Simulation summary

When A15 SbTa3 (structure optimized with r2SCAN) is calculated with DFT-HSE06, the ballistic conductance per area (across the (001) plane) is 0.227 ×10¹⁵ S/m², the ballistic conductance per area (across the (110) plane) is 0.239 ×10¹⁵ S/m² and the ballistic conductance per area (across the (111) plane) is 0.247 ×10¹⁵ S/m².
We ran transition-state theory on r2SCAN+rVV10 on the reaction BuSH → SBu* + H* (by S-H scission; BuSH = butanethiol) on OH-terminated amorphous Ta2O5 (4.7 OH nm⁻²) (supercell area 1.27 nm², p_gas = 10 Pa) (remark: this method missed its lab check on sticking probabilities; one patch of a glass that a learned potential made; the slab has a lower form; with estimated vibrations) and found that its log10 of the prefactor of the reaction from the adsorbed state in s⁻¹ (250 °C) is 12.3 and its log10 of the rate constant of the reaction from the adsorbed state in s⁻¹ (250 °C) is 5.5.
We ran DFT-r2SCAN on Hf0.5Zr0.5O2 (polar orthorhombic, No. 29) doped with Al and Ta on 3.12% and 3.12% of the cation sites respectively (zero external stress, one Hf15Zr15AlTaO64 SQS supercell, one domain, index 1 for the long axis and 3 for the polar axis, pointing along P relative to fluorite) (remark: not checked against measurements) and found that its piezoelectric constant d33 is -1.7 pm/V, its piezoelectric constant d31 is -5.8 pm/V, its piezoelectric constant d32 is -2.1 pm/V, its piezoelectric constant d15 is -5.0 pm/V, its piezoelectric constant d24 is 8.2 pm/V and its piezoelectric constant d33,f of a clamped film (along c) is -3.84 pm/V.
When the gas-phase ion-pair formation e⁻ + GeMe(OH)2 → Ge(OH)2⁺ + CH3⁻ + e⁻ is calculated with r2SCAN-D4//ωB97X-D3(BJ) (remark: not checked against measurements), the thermochemical threshold energy at 0 K is 10.63 eV.
When the point defect Mg_i in zinc-blende AsIn [F-43m, #216] is calculated with r2SCAN+rVV10, the Bader charge of the Mg atom (defect charge +2) is 1.63 e.
When RhSi with an amorphous structure (quenched from the melt, no thermal motion) is calculated with PBEsol + Kubo-Greenwood (remark: the same calculation in r2SCAN missed its lab check on glasses; the true value may be far higher, owing to localization; not fully relaxed; a learned potential made the glass), the residual resistivity is 312 μΩ cm.
When a van der Waals stack of two identically oriented H-MoTe2 monolayers arranged as AbA BcB (atomic planes listed from the bottom, A/B/C for anions and a/b/c for cations) is calculated with rev-vdW-DF2 with spin-orbit coupling (remark: not checked against measurements), the splitting of the top two valence bands at K is 71 meV and the mean electrostatic potential at the upper layer's atoms minus the lower's is -55.5 mV.
We ran transition-state theory on r2SCAN+rVV10 on the reaction MoCl5 → MoCl4* + Cl* on unpassivated (010)-oriented NiSi (Pnma axes, with b the smallest lattice constant) (supercell area 1.13 nm², p_gas = 10 Pa) (remark: this method missed its lab check on sticking probabilities; an upper limit; no saddle was found; the slab has a lower form) and found that its log10 of the net rate per site in s⁻¹, ignoring competing reactions (150 °C) is 4.2, its log10 of the net rate per site in s⁻¹, ignoring competing reactions (250 °C) is 4.1, its log10 of the net rate per site in s⁻¹, ignoring competing reactions (350 °C) is 4.1 and its log10 of the net rate per site in s⁻¹, ignoring competing reactions (450 °C) is 4.1.
When the reaction Ru(acac)* + H* → Ru* + Hacac* on Ru/Si-terminated CsCl-type RuSi(110) (Hacac: acetylacetone (enol), acac: acetylacetonate) is calculated with harmonic transition-state theory on r2SCAN+rVV10//rev-vdW-DF2 (remark: the same calculation in rev-vdW-DF2 missed its lab check on barriers; only an estimate, as no saddle converged), the log10 of the forward rate constant in s⁻¹ (200 °C, per site at unit coverages) is -3.1, the log10 of the forward rate constant in s⁻¹ (300 °C, per site at unit coverages) is -0.4, the log10 of the forward rate constant in s⁻¹ (400 °C, per site at unit coverages) is 1.5 and the log10 of the backward rate constant in s⁻¹ (300 °C, per site at unit coverages) is 9.8.
When the band of the Si-O stretch of OH bonded to Hf and Si (mixed with the motion of the slab's own bonds; one mode per cell) at the reacting site before the step O-HfCl3* + N2H4 → O-HfCl2(NHNH2)* + HCl (earlier: HfCl4 binds at O-H and loses Cl as HCl) on low-cristobalite SiO2(101) (single-silanol coverage: 4.9 nm⁻²) (slab model with a cell area of 1.6 nm²) is calculated with rev-vdW-DF2 (remark: not checked against measurements; less sure, as it couples to atoms that were held), the infrared intensity (per cell, field normal to the surface) is 45 km/mol.
We ran optB88-vdW//rev-vdW-DF2 on CH3CHCH(a) → CH3CCH(a) + H(a) on Al3Sc(111)-Al/Sc (remark: the same calculation in rev-vdW-DF2 missed its lab check) and found that its activation barrier from the adsorbed reactant is 0.46 eV.
When anatase TiO2 with 2 Gd for Ti and 1 O vacancy in 8 formula units (lowest arrangement found, stress-free, space group P1, the ideal anatase cell's axes a ≤ b) is calculated with DFT-PBEsol (remark: the same calculation in r2SCAN+rVV10 missed its lab check; the anatase cell is probably only metastable; the anatase cell is partly reconstructed), the soft-mode frequency along a is 182 cm-1, the soft-mode frequency along b is 120 cm-1, the soft-mode frequency along c is 72 cm-1, the soft-mode share of the ionic permittivity along a is 0.17, the soft-mode share of the ionic permittivity along b is 0.12 and the soft-mode share of the ionic permittivity along c is 0.12.
When Pt2Mo-type Ni2V [Immm, #71] (cell setting with a < b < c) is calculated with PBEsol + Boltzmann transport with electron-phonon scattering (remark: the same calculation in r2SCAN missed its lab check on Hall coefficients for a constant mean free path; so anisotropic that a polycrystal's value can lie far from the mean), the ordinary weak-field Hall coefficient at 295 K (negative if electron-like) (field along a) is 1.31 ×10⁻¹⁰ m³/C, the ordinary weak-field Hall coefficient at 295 K (negative if electron-like) (field along b) is 0.422 ×10⁻¹⁰ m³/C, the ordinary weak-field Hall coefficient at 295 K (negative if electron-like) (field along c) is 1.59 ×10⁻¹⁰ m³/C, the ordinary weak-field Hall coefficient at 295 K (negative if electron-like) (averaged over directions) is 1.11 ×10⁻¹⁰ m³/C and the phonon-limited Hall mobility at 295 K (from the means over directions) is 8.1 cm²/(V s).
We ran B2GP-PLYP-D3(BJ)//ωB97X-D3(BJ) on gaseous TiCl(OH) (name: chloro(hydroxo)titanium) (remark: not checked against measurements; spin-contaminated) and found that its vertical electron affinity is 0.67 eV, its adiabatic electron affinity is 0.70 eV and its anion vertical detachment energy is 0.72 eV.
We ran DFT-PBEsol on an isolated Co adatom on Ag(111) (remark: the same calculation in r2SCAN+rVV10 missed its lab check on barriers) and found that its hopping diffusion barrier in the easiest direction is 0.071 eV.
When an O atom (bonded to 1 In and 2 Ga at 1.84 to 2.18 Å) in low-density amorphous InGaZnO4 (5.53 g/cm³) (pristine, quenched model 2) is calculated with DFT-r2SCAN (remark: such values missed their lab check; a learned potential made the glass), the quadrupole coupling C_Q of ¹⁷O is 4.79 MHz and the field-gradient asymmetry η is 0.25.
We ran r2SCAN+rVV10//rev-vdW-DF2 on CH2OH(a) → CH2(a) + OH(a), θ-CuAl2(001), Al termination (remark: the same calculation in rev-vdW-DF2 missed its lab check) and found that its activation barrier from the adsorbed reactant is 0.62 eV.
We ran DFT-PBEsol on the band of the symmetric C-H stretch of CH3 bonded to Si (one mode per cell) at the reacting site before the step SiH2CH3* → SiH* + CH4(g) (at two bonded surface atoms (Si-SiH2CH3 and Si-H)) on Si(110) with adsorbed H covering the rest of the surface (slab model with a cell area of 1.3 nm²) (remark: not checked against measurements; rough, from few k-points) and found that its infrared intensity (per cell, summed over both in-plane directions) is 1.9 km/mol.
When an O atom (bonded to 1 Ga and 3 Zn; 3.18 Å from the defect) at an O vacancy holding one H (charge -1; as H on metal; the missing O was bonded to 4 Zn; nearest metals Zn at 1.8 Å, Zn at 1.8 Å, Zn at 2.2 Å, Zn at 2.7 Å and Zn at 3.3 Å) in amorphous GaZnO_x (Ga/Zn = 1/5) is calculated with DFT-r2SCAN (remark: such values missed their lab check; a learned potential made the glass; metals trap two of the electrons, and in HSE06 such forms are almost never as stable as charge +1), the quadrupole coupling C_Q of ¹⁷O is 3.36 MHz and the field-gradient asymmetry η is 0.34.
When the point defect Al_Mo in CMo [P-6m2, #187] is calculated with RPBE on r2SCAN geometries (remark: not checked against measurements), the solution energy (against bulk Al and bulk Mo) is 2.73 eV.
We ran transition-state theory on HSE06-D3(BJ)//r2SCAN+rVV10 on the reaction pyridine → C5H4N* + H* (by C-H scission) on amorphous WO3 with 4.1 OH per nm² (a model of tungsten's native oxide) (1.46 nm² cell, gas at 10 Pa) (remark: r2SCAN+rVV10 missed its lab check on sticking probabilities; a lower path may exist; one patch of a glass that a learned potential made; the product can fall back, so it assumes a further step that takes 1 s; with estimated vibrations) and found that its log10 of the net rate per site in s⁻¹, ignoring competing reactions (150 °C) is -19.8, its log10 of the net rate per site in s⁻¹, ignoring competing reactions (250 °C) is -17.8, its log10 of the net rate per site in s⁻¹, ignoring competing reactions (350 °C) is -16.9 and its log10 of the net rate per site in s⁻¹, ignoring competing reactions (450 °C) is -16.3.
When an O vacancy holding two H (charge +1; as H2; the missing O was bonded to 2 In, 1 Ga and 1 Zn; nearest metals Zn at 2.3 Å, In at 2.3 Å, In at 2.5 Å, Ga at 2.5 Å and In at 3.3 Å) in amorphous In-Ga-Zn oxide (In:Ga:Zn = 1:2:1) is calculated with LAK on r2SCAN geometries (remark: not checked against measurements; a learned potential made the glass; this form is never the stable one in HSE06), the standard deviation of the whole ESR pattern from In, Ga and H hyperfine splittings is 140.4 mT, the standard deviation of the whole ESR pattern from In, Ga and H hyperfine splittings (without the nucleus that adds most) is 39.8 mT and the participation ratio of the spin (as a share of a cell of about 170 atoms) is 0.073.
We ran r2SCAN+rVV10 on rescaled rev-vdW-DF2 geometries on a substitutional C impurity at a lattice site 4.4 Å beneath the (10-11) surface of Ru (off-site relaxation of C) (remark: the same calculation in rev-vdW-DF2 missed its lab check on pure metals) and found that its substitution energy (C taken from gaseous CH4 minus 2 H2, Ru returned to solid Ru) is 4.78 eV.
We ran HSE06//r2SCAN+rVV10 on initially bare Si0.5Ge0.5(100), with buckled dimers (p(2×2)), after adsorbing 9.8 Br per nm² (in-plane supercell area: 1.23 nm2) (remark: a rebuilt layer, which a real surface needn't reach; one random arrangement of the alloy; r2SCAN+rVV10 missed its lab check on level shifts) and found that its shift of the vacuum level from the unmodified surface (against the potential deep in the slab) is 0.22 eV.
When an O atom (bonded to 1 In and 3 Zn; 2.85 Å from the defect) at an O vacancy (charge 0; the missing O was bonded to 2 In and 2 Zn; nearest metals Zn at 1.6 Å, In at 2.0 Å, Zn at 2.1 Å, In at 2.3 Å and Zn at 3.4 Å) in amorphous In-Zn oxide (In:Zn = 1:1) is calculated with LAK on r2SCAN geometries (remark: such values missed their lab check; a learned potential made the glass; it may ionize in a larger cell), the quadrupole coupling C_Q of ¹⁷O is 3.16 MHz.
When the point defect Ga_i in θ-Al2O3 (in the lowest-energy configuration along its migration path) is calculated with DFT-HSE06 (remark: a rival form or path lies close; not checked against measurements), the relaxation volume (charge +1, Fermi level at the valence band top) is 22.0 Å³ and the relaxation volume (charge +1, Fermi level at the conduction band bottom) is 29.3 Å³.
We ran transition-state theory on ωB97M-V//PBE0-D3(BJ) on the gas-phase reaction MoCl5 + H2O → MoCl4(OH) + HCl (remark: not checked against measurements; the barrier from the reactants' complex may be much higher) and found that its log10 of the rate per molecule in s⁻¹ under 100 Pa of the co-reactant (200 °C) is 0.4, its log10 of the rate per molecule in s⁻¹ under 100 Pa of the co-reactant (300 °C) is 0.8 and its log10 of the rate per molecule in s⁻¹ under 100 Pa of the co-reactant (400 °C) is 1.1.
We ran RPBE + defect scattering theory on the point defect Si_i in Si2Ti [Fddd, #70] (a < b < c axis setting) (remark: not checked against measurements; a host atom left its site as it relaxed; another form has nearly the same energy) and found that its residual resistivity in the dilute limit (averaged over directions) is 8.77 μΩ cm per at.%.
We ran r2SCAN+rVV10 on the point defect Co_Cd in wurtzite CdS and found that its unpaired electrons (charge +1) is 4, its unpaired electrons (charge 0) is 3, its local moment on the Co atom (charge +1, in its PAW sphere) is 2.64 μB and its local moment on the Co atom (charge 0, in its PAW sphere) is 2.46 μB.
When an O atom (bonded to 3 In; 3.70 Å from the defect) at an O vacancy (charge 0; the missing O was bonded to 3 In; nearest metals In at 1.9 Å, In at 2.4 Å, In at 3.1 Å, In at 3.7 Å and In at 3.8 Å) in amorphous form of In2O3 is calculated with HSE06 on r2SCAN geometries (remark: such values missed their lab check; a learned potential made the glass; the structure isn't a minimum in HSE06; it may ionize in a larger cell; includes a lasting rearrangement of the glass), the quadrupole coupling C_Q of ¹⁷O is -4.89 MHz.
We ran RPBE on r2SCAN+rVV10 geometries on a shorted capacitor of wurtzite Al0.67Sc0.33N (0001) between Pt(111) electrodes (8 cation planes thick, ordered alloy with zigzag chains of the rarer cation, fcc Pt strained to fit the film, abrupt single-domain model, with 1/3 N removed for each outermost cation at its top interface) (remark: not checked against measurements; a band edge may be pinned at the Fermi level; such voltages were far off in lab checks, mostly with the wrong sign) and found that its built-in voltage (top electron barrier minus bottom, at zero displacement field) is -0.92 V.
We ran TASK on an O vacancy near the interface of amorphous Al2O3 on amorphous InGaZn4O7 (5.2 Å into the amorphous Al2O3 from interface 1, at a site bonded to 3 Al) (remark: one site in one model; one charge is only metastable; a nearby site is lower; a lower state of another sort isn't counted; includes a wider rearrangement of the stack; not converged with the cell's size; a lower structure may be missing; the same calculation in HSE06 missed its lab check) and found that its transition level above valence band of amorphous InGaZn4O7 (+2/0) is 3.15 eV.